When TiMo3CN3 (P3m1) (-0.8% biaxial strain in the (0001) plane) is calculated with r²SCAN, the volume is 10 Å³ per atom.

When Ag2CuAl (P4/mmm) (at 4 GPa) is calculated with GGA-PBEsol, the volume is 14 Å³ per atom.